Simulation summary

Within HSE06+SOC, n-type carriers in yttrium scandium oxide (Y3ScO6) [Cmc2_1] is found to have a 900 K Seebeck coefficient when doped to 1e+18 carriers per cubic centimeter of -766 uV/K, a 900 K Seebeck coefficient when doped to 1e+19 carriers per cubic centimeter of -568 uV/K, a 900 K Seebeck coefficient when doped to 1e+20 carriers per cubic centimeter of -369 uV/K and a 900 K Seebeck coefficient when doped to 1e+21 carriers per cubic centimeter of -170 uV/K.
the Ba-Sr-Sn compound BaSrSn [Pnma] was studied in r²SCAN, where its RMS atomic displacement (Sn, a axis, 298 K) equals 0.181 Å, its rms displacement of Sn along the b axis at 298 K equals 0.135 Å and its root-mean-square displacement of tin along the c axis at 298 K equals 0.129 Å.